Simulation summary

Crystal, Symmetry, System, Method, Remark, Result
wurtzite GaN, -, "manganese-indium pair (MnGa–InGa), charge 0, spin 2, about Cs symmetry, nucleus: In with 4 N at 2.10 to 2.14 Å, part of the defect, 3.18 Å from the atom with the most spin", r2SCAN on HSE06 geometries, -, CQ(¹¹⁵In) -51.1 MHz; net unpaired spin inside the atomic Voronoi polyhedron 0.005 electrons
the aqueous cleavage of the Si-Ge bond of Si(OH)3-Ge(SiH3)3 (a cluster model of SiGe) by OH⁻, -, "3 further explicit waters, etchant at 1 mol/L, associative path", ωB97M-V/C-PCM//B3LYP-D4, this method missed its lab check; the change with temperature is unreliable; ωB97M-V's barriers for Ge and SiGe are far above those from measured etch rates, log10(k_Eyring/s⁻¹) per bond at 80 °C with 1 mol/L etchant 4.9
ScAl2, Fd-3m, "unsupported (111) film with a thickness of 2.84 nm, made, slab of 25 atomic layers cleaved to leave Al 1.64 Å above the underlying Sc plane on each face", PBEsol on rescaled r2SCAN geometries, not checked against measurements, excess energy with respect to bulk at 0 K with metallic aluminum as the reference for surplus atoms 0.084 eV per atom; E_excess/A_nominal at 0 K (surplus atoms vs. metallic Al) 1.07 J m⁻²
Rh(MeCp)(chd) adsorbed on Rh(111) precovered with 1.3 (MeCp) per nm², -, "1.57 nm² cell, chd: 1,3-cyclohexadiene", rev-vdW-DF2, -, minimum bond length from adsorbed-species carbon to surface rhodium 2.32 Å; longest rhodium-carbon bond length in the adsorbate 2.37 Å; longest C–C bond in the adsorbed species 1.54 Å
the aqueous cleavage of the Si-N bond of SiH(OH)2-NHSiH3 (a cluster model of silicon nitride) by F⁻ with NH4⁺, -, "3 further explicit waters, etchant at 1 mol/L, its parts already together, associative path", ωB97M-V/SMD//B3LYP-D4, this method missed its lab check; the change with temperature is unreliable; ωB97M-V's Si-N barriers are far below those from measured etch rates, "ΔG‡(80 °C, largest rise from reactants or any earlier minimum) 69.6 kJ/mol; log10(k_Eyring/s⁻¹) per bond at 80 °C with 1 mol/L pre-associated etchant 2.6"
amorphous phase of Na2Si2O5, -, "one Ar atom, at one cell's bottleneck, in a ring of 2 Na, 5 Si and 7 O atoms, centred 1.3 Å from the nearest atom of the undisturbed glass, closest contact Ar to O 2.60 Å, at the transition state", r2SCAN+rVV10, a learned potential made the glass; bonds of the glass change, "ω_harm of the guest (highest mode, fixed host) 260 cm^-1; rigid-host harmonic frequency ω of guest mode 2 (in descending order of frequency) 150 cm^-1"
beta-Ga2O3, C2/m, "Be on Ga's site next to interstitial Li, in its lowest form at each charge", DFT-HSE06, the supercell may bias an open shell's anisotropy; not checked against measurements, "change in formation energy per unit tensile biaxial strain in the (001) plane for charge state +1 with the Fermi level at the valence band maximum 27 meV/%; strain derivative of the defect formation energy under uniaxial tension along [100], charge state +1, Fermi level at the VBM -75 meV/%"
wurtzite AlN(0001) film sandwiched between two Pd(001) electrodes under short-circuit boundary conditions, -, "8-cation-layer film, fcc Pd electrodes strained to the film's lattice, monodomain, sharp interfaces", RPBE on r2SCAN+rVV10 geometries, the same calculation in r2SCAN+rVV10 missed its lab check; includes any change in the interface's bonding, n-type SBH difference between polarization states (away from minus toward the electrode) 0.45 eV
zincite (ZnO), -, "copper-aluminum pair (CuZn–AlZn), lowest-energy configuration for each charge state", HSEsol, not checked against measurements, "lowest principal value of the force dipole tensor at defect charge q = +1, Fermi level at the top of the valence band (positive when it dilates the crystal) -4.1 eV; elastic dipole tensor, middle principal component, q = +1, EF at VBM, positive if the defect expands the lattice -2.0 eV; elastic dipole tensor, max. principal value (q = +1, EF at VBM, > 0 for expansion) -0.1 eV"
"V_In near the In0.5Ga0.5As/InP(001) interface, with the In0.5Ga0.5As pseudomorphic", -, "5.1 Å from the interface 1 plane, in In0.5Ga0.5As, coordinated to 4 As", HISS, one site in one model; a metastable level in HSE06; the defect moves or rebonds away from this site; not converged with the cell's size; the same calculation in HSE06 missed its lab check, thermodynamic charge transition level ε(+2/+1) referenced to the In0.5Ga0.5As valence band maximum 0.01 eV
anatase TiO2, -, "substitutional nickel impurity at the titanium site (NiTi), +2 charge state, S = 1, near-C2 symmetry", DD-PBE0 on HSE06 geometries, "a lower, rearranged state exists", spin population summed over all Ni atoms 0.05 electrons; spin population summed over all O atoms 2.01 electrons; spin population summed over all Ti atoms -0.06 electrons
"Ta-substituted rutile GeO2 (P42/mnm) ([Ta] = 7.5×10²⁰ cm⁻³, 2.08% of Ge sites)", -, "non-SOC calculation, ordered array of neutral impurities, host at its undoped r2SCAN lattice constants", DFT-r2SCAN, "the same calculation in HSE06 missed its lab check; dopant states pin the Fermi level, so the carrier count is an estimate", calculated change in the gap between the host-like VBM and CBM on doping 0.105 eV
reaction Mo((CH3)3CN)2(N(CH3)2)2(g) + 8/3 SiH3Cl(g) → MoSi2(s) + 2/3 SiCl4(g) + 2 CH3C(CH2)CH3(g) + 2 CH3NCH2(g) + 6 H2(g) + N2(g), -, -, optB88-vdW//rev-vdW-DF2, "this method missed its lab check, putting depositions too far uphill", "ΔE_rxn (electronic) 2.61 eV; ΔG_rxn (200 °C, each gas at 1 bar) -3.23 eV; ΔG_rxn (300 °C, each gas at 1 bar) -4.26 eV; ΔG_rxn (400 °C, each gas at 1 bar) -5.30 eV"
rock-salt MgO, -, "vacancy-titanium pair (VO–TiMg), charge +1, spin 1/2, about C2v symmetry, nucleus: O with 1 Ti at 2.01 Å and 5 Mg at 2.14 to 2.22 Å, 2.01 Å from the atom with the most spin, mean of 2 alike", DFT-HSE06, -, PAW-sphere p spin population of the atom -0.011 electrons
In-Ga-O in the amorphous phase (In:Ga at. ratio 1:1), -, "O atom (of a hydroxyl; neighbours Ga at 2.01 Å (which has 5 O), In at 2.13 Å (5 O), In at 2.44 Å (6 O); H at 0.982 Å; 0.98 Å from the defect) at interstitial H (charge -1; as a hydroxyl; nearest metals Ga at 2.3 Å, Ga at 2.5 Å, In at 2.6 Å, Ga at 2.6 Å and In at 2.9 Å)", DFT-r2SCAN, "such values missed their lab check; a learned potential made the glass; metals trap two of the electrons, and in HSE06 such forms are almost never as stable as charge +1; includes a lasting rearrangement of the glass", ¹⁷O C_Q -5.70 MHz; EFG tensor asymmetry 0.55
beta-Si3N4, -, "hafnium-carbon pair (HfSi–CSi), charge -1, spin 1/2, about Cs symmetry, nucleus: N with 3 Si at 1.73 to 1.75 Å, 3.84 Å from the atom with the most spin, mean of 2 alike", DD-PBE0 on HSE06 geometries, -, a_iso(¹⁴N) 6.50 MHz; nitrogen-14 anisotropic hyperfine parameter (A∥ − a)/2 0.40 MHz; e²Qq/h (¹⁴N) -2.36 MHz; net unpaired spin inside the atomic Voronoi polyhedron 0.010 electrons
otherwise H-covered AlN(0001), -, "reaction GeH4(g) + NH2* → NH(GeH3)* + H2(g) (exchange with a surface group; the two bonds swap partners) at a surface Al atom, H on three top atoms in four, a neighbouring Al bears H, 1.00 nm² cell", r2SCAN+rVV10, not checked against measurements; a higher saddle may lie on the way; a lower path may exist; the surface rearranged as it relaxed, forward reaction barrier from the adsorbed state 3.41 eV; saddle-point energy relative to the separated reactants 2.57 eV; reverse reaction barrier relative to the adsorbed product state 2.63 eV
HfN, Fm-3m, F_N at the (111) CTB with a cation twin plane, PBEsol on r2SCAN geometries, not checked against measurements; the reference site may not be converged, "segregation energy at the site closest to the fault plane (negative = bound) -0.047 eV; E_seg at the near-fault site favoured by r2SCAN but not by this method, negative for binding 0.003 eV"
the first transition state in the aqueous cleavage of the Zr-O bond of Zr(OH)2F-OZr(OH)3 (a cluster model of ZrO2) by F⁻, -, "3 further explicit waters, etchant at 1 mol/L, a path on which the metal first binds the new group; at this point: Zr-F forms", ωB97M-V/SMD//B3LYP-D4, -, Zr–O(leaving group) Wiberg bond index 0.46; IAO net charge q(Zr) of the central atom 1.82 e; leaving O atom charge (IAO) -0.83 e; Zr-F Wiberg bond order (forming bond) 0.04
O_i near the SiO2/Si(001) interface at a biaxial strain of ε = −1.5%, -, "0.1 Å into Si, measured from interface 1, 2 Si bonds (q = 0), 2 Si bonds (q = -2)", DFT-HSE06, one site in one model; a metastable level; its rebonding leaves an atom further out short of a bond; this method missed its lab check, "charge transition level above the Si VBM for -1 → -2, at the fixed geometry of the initial charge state 1.13 eV; relaxation energy after the vertical transition from charge -1 to -2 0.20 eV; ΔQ (-1/-2) 2.7 amu^½ Å"
4H-SiC, P63mc, "substitutional chromium impurity at the carbon site (CrC), 4H structure, k-site C replaced by Cr, charge-neutral, spin state 2S = 2, relaxed to an off-site interstitial-plus-vacancy-type configuration", DFT-PBEsol, "from a small supercell, whose images affect the defect strongly", "length of each of the 3 shortest Cr–Si contacts, counting neighbors of Cr and of its unrelaxed position 2.15 Å; longitudinal force constant between Cr and each of the 3 nearest Si atoms neighboring it or its starting site 14.6 eV/Å²; shortest Cr–C distance among the neighbors of Cr and of its initial site 2.22 Å; longitudinal spring constant between chromium and its nearest carbon atom among the neighbors of its relaxed and initial positions 5.0 eV/Å²; interatomic distance from Cr to each of its 2nd to 3rd nearest C among the neighbours of Cr and of its original site 2.25 Å; spring constant for stretching between chromium and each of the 2nd through 3rd closest carbon atoms adjacent to it or to its initial position 3.8 eV/Å²"
aqueous [Au(C2H8N2)(OH)(H2O)]²⁺ ion, -, "square planar, singlet, ligand bound by 2 amine N; ligand, in any protonation state: ethylenediamine", ωB97M-V/SMD//B3LYP-D4 with 12 explicit outer waters, -, total charge on the outer waters from IAO population analysis 0.40 e
LiF(100), -, "ligand transfer F* + Al(NMe2)3 → NMe2* + AlF(NMe2)2, which hands NMe2 to a top Li atom (originally bonded to 5 F), 1.18 nm² cell", ωB97M-V//r2SCAN+rVV10, not checked against measurements; a surface atom is also pulled from its site, "ΔE from separated reactants to adsorbed products, prior to desorption 0.76 eV"
gaseous Sb(NH2)2, -, name: diamidoantimony, binary-encounter-Bethe (BEB) theory on G0W0 levels//ωB97X-D3(BJ), not checked against measurements, electron energy at the ionization cross section maximum 64 eV
HCO adspecies on the Al termination of NiAl(100), -, -, rev-vdW-DF2, -, minimum bond length from adsorbed-species carbon to surface aluminum 2.04 Å; minimum bond length from adsorbed-species oxygen to surface aluminum 1.90 Å; d(C–H) in the adsorbate 1.10 Å; d(C–O) in the adsorbate 1.54 Å
"amorphous mixed oxide of indium, gallium and zinc in the atomic proportions 1:4:1", -, "Ga atom (bonded to 5 O; 3.87 Å from the defect) at an O vacancy holding two H (charge 0; as two H on metals; the missing O was bonded to 1 In, 1 Ga and 2 Zn; nearest metals Zn at 1.9 Å, Zn at 2.0 Å, In at 2.2 Å, Ga at 2.3 Å and Ga at 3.6 Å)", LAK on r2SCAN geometries, such values missed their lab check; a learned potential made the glass; includes a lasting rearrangement of the glass, ⁷¹Ga NMR quadrupolar coupling parameter C_Q 14.5 MHz
gaseous GeH3OC(CH3)(CHC(CH3)(O)), -, -, ωB97X-D3(BJ), -, dipole moment 2.52 D
reaction Ni(CO)4* → Ni(CO)3* + CO* on Ni-terminated δ-Ni2Si(100) (axes b < a < c) precovered with 7.6 H per nm², -, A = 1.05 nm², harmonic transition-state theory on r2SCAN+rVV10//rev-vdW-DF2, "the same calculation in rev-vdW-DF2 missed its lab check on clean surfaces' barriers; the layer rearranges into a higher form than its reference, and a lower one may exist; an adsorbed state may be short-lived; it may split as it lands; the barrier may be too high, as the path starts above the reactants' lowest state; may be too fast, as any rise to the separated fragments isn't counted", lg(k_fwd/s⁻¹) at 200 °C 7.5; lg(k_fwd/s⁻¹) at 300 °C 8.3; lg(k_fwd/s⁻¹) at 400 °C 8.9
gas-phase metathesis of Ir(CH2CHCH2)(CO)3 with SiH3N(CH3)2 to form Ir(N(CH3)2)(CO)3 and SiH3CH2CHCH2, -, -, transition-state theory with Eckart tunneling on ωB97M-V//ωB97X-D3(BJ), not checked against measurements; a far lower saddle may exist, "log10 per-collision reaction probability (HPL, 100 °C) -25.1; log10 per-collision reaction probability (HPL, 200 °C) -21.4; log10 per-collision reaction probability (HPL, 300 °C) -19.0; log10 per-collision reaction probability (HPL, 400 °C) -17.3"
hydrogen interstitial defect in amorphous In-Ga-Mg oxide of metal composition In:Ga:Mg = 1:1:1, -, site-averaged, DD-PBE0 + transition-state theory with r2SCAN prefactors, a learned potential made the glass; not checked against measurements; only 9 of 18 sites gave a value; a larger cell would probably lower r2SCAN's barrier at some sites, "order of magnitude (log10) of the per-second rate of the lowest-barrier hop from H on metal to hydroxyl at 100 °C, charge -1 -2.1; order of magnitude (log10) of the per-second rate of the lowest-barrier hop from H on metal to hydroxyl at 250 °C, charge -1 2.2; order of magnitude (log10) of the per-second rate of the lowest-barrier hop from H on metal to hydroxyl at 400 °C, charge -1 4.7"
"Ca/W-codoped HfO2 in the antipolar Pbca phase, 6.25 cation% Ca and 6.25 cation% W", -, "fully relaxed, single Hf28Ca2W2O64 SQS", r2SCAN+rVV10, -, V per cation 33.00 Å3
In-Ga-O in the amorphous phase (In:Ga at. ratio 1:5), -, "Ga atom (bonded to 5 O; to 4 O without the defect; 2.46 Å from the defect) at interstitial H (charge -1; as H on metal; nearest metals In at 1.8 Å, Ga at 2.5 Å, Ga at 2.7 Å, Ga at 2.9 Å and Ga at 3.0 Å)", DFT-r2SCAN, such values missed their lab check; a learned potential made the glass; usually not the lowest form at this charge, ⁷¹Ga NMR quadrupolar coupling parameter C_Q -20.9 MHz; EFG tensor asymmetry 0.20